DFT results

| compound | symmetry | functional | remark | ΔH_mix relative to Ba2ZnSeO6 (Fm-3m) and Sr2ZnSeO6 (Fm-3m) [meV atom⁻¹] |
|---|---|---|---|---|
| BaO6SeSrZn | F-43m, no. 216 | r²SCAN | doubtful: the cell and its end members may not have kept one structure | 10.10 |